crystal & symmetry & case & functional & remark & result \\
\hline
W₃Ta₂NbAl₂ & Pm & - & DFT (PBEsol) & - & density of states within about 0.2 eV of the Fermi level 0.897 states/eV per atom \\
YCo₂P₂ & I4/mmm & - & PBEsol+SOC & - & net magnetic moment 0.24 μB per atom \\
C2H8IN & C2/m & at 4.5 GPa & HSE06+D3(BJ) & doubtful & hole mass (harmonic mean over directions) 1.990 m_e \\
MgIn2S4 & R-3m & - & DFT (PBEsol) & doubtful: it includes the strain energy of another functional's geometry & formation energy -0.83 eV per atom \\
TiB₁₂ & Fm-3m & - & LAK & - & volume 7.6 Å³ per atom \\
Co2Pt2NiAl & C2/m & spins 120° spiral & DFT (PBEsol) & - & net magnetic moment 0.00 μB per atom \\
Ge6SSe4Te & Cm & - & r2SCAN meta-GGA & - & calculated band gap 0.32 eV \\
HfTiAu₈Zn₆ & Cmmm & uniaxial strain ∥ [100]: +2.4% & r2SCAN meta-GGA & - & density of states within about 0.4 eV of the Fermi level 0.417 states/eV per atom; energy relative to the unstrained cell 1.822 meV/atom; uniaxial stress, positive in tension 1.329 GPa \\
FeNi₉Zn₂ & P4/mmm & under an applied pressure of 5 GPa & r2SCAN meta-GGA & - & lattice constant a 3.501 Å; lattice constant c 10.48 Å; density 9.241 g/cm³; mean distance to the nearest neighbour 2.462 Å; shortest distance from Zn to its first shell of neighbours 2.475 Å; longest distance from Zn to its first shell of neighbours 2.496 Å \\
half-Heusler ZrPdPb & F-43m & - & r2SCAN meta-GGA & - & volume 22.2 Å³ per atom \\
K₂NaNF₆ & Fm-3m & - & DFT (PBEsol) & without LO-TO splitting & highest zone-center phonon frequency 500 cm⁻¹ \\
Ti₃Sn & Pm-3m & -2.4% biaxial strain parallel to (110) & WC & doubtful & mean Fermi velocity 1.888 10⁵ m/s \\
CsRbPdSi2 & P3m1 & - & DFT (PBEsol) & - & volume 41.7 Å³ per atom \\
CsLaCdCl₆ & P312 & - & r2SCAN meta-GGA & - & calculated smallest direct gap 4.808 eV \\
NbCu₂ & Fd-3m & - & PET-OMat-S (machine-learned potential) & - & bulk modulus 158 GPa \\
alpha-NiS & P63/mmc & - & rSCAN & doubtful & mean Fermi velocity 3.642 10⁵ m/s \\